| Crystal | Symmetry | Functional | Permittivity at 633 nm (ε1) | Permittivity at 633 nm (ε2) |
|---|---|---|---|---|
| Ba5La3Se8 | R-3m | r²SCAN+rVV10 | 1.9 | 1.1 |
| TiPtSi | P21/m | r²SCAN | 6.1 | 27 |
| Sc8Ge3PS4 | R-3m | r²SCAN | 5.5 | 14 |
| ordered Cu2Sn0.5Ge0.5 | Cmcm | r²SCAN | -17 | 15 |
| CoNi2 | Cmcm | r²SCAN | -11 | 24 |
| ZrRh5Ga4 | P4/mmm | r²SCAN | 2.0 | 18 |
| Ca2CeN2 | R-3m | r²SCAN+rVV10 | 5.4 | 2.9 |
| BaCa2MgAu4 | R-3m | r²SCAN | -8.7 | 11 |
| HfTiIr | Imma | r²SCAN | 0.29 | 26 |
| Nb3Mn2Fe | P4/mmm | r²SCAN | 6.5 | 40 |
| Ca3Pd2Zn7 | R-3m | r²SCAN | -16 | 11 |
| Ag4Zn5Al2 | P2/m | r²SCAN | -19 | 33 |
| Fe3Pd4Cu | P4/mmm | r²SCAN | -6.4 | 24 |
| SrPd2Al2 | I4/mmm | r²SCAN | -17 | 8.3 |
| Ca2Pt4Si3Sb | P-4m2 | r²SCAN | -10 | 13 |
| V2Co2Pt | P4/mbm | r²SCAN | 16 | 41 |
| HfPd7 | I4/mmm | r²SCAN | -2.8 | 28 |
| Ra3Al2Ge2 | Immm | r²SCAN | 7.6 | 16 |
| W2AlB2 | P4/mbm | r²SCAN | 13 | 13 |
| Ag2Au3 | I4/mmm | r²SCAN | -15 | 2.1 |
| Mg2Pd4AuTe | R-3m | r²SCAN | -1.1 | 12 |
| W2Be17 | R-3m | r²SCAN | 0.57 | 16 |
| YPt7 | Fm-3m | r²SCAN | -11 | 13 |
| Sc2Pt6B | R-3m | r²SCAN | 4.9 | 34 |
| Mg5Zn2In | I4/mcm | r²SCAN | -29 | 18 |
| Al2Ti5N3 | R-3m | r²SCAN | -0.38 | 20 |
| Ca4Ag3Bi8 | P-4m2 | r²SCAN+rVV10 | -10 | 7.5 |
| Hf5Ga2Sb | I4/mcm | r²SCAN | 3.7 | 15 |
| Ti4FeRh5 | P4/mmm | r²SCAN | 7.6 | 19 |
| TaNbWMn | F-43m | r²SCAN | 9.8 | 26 |
| Cu3Ti4O12 | Im-3 | r²SCAN | 9.0 | 4.8 |
| CoNi8 | I4/mmm | r²SCAN | -13 | 23 |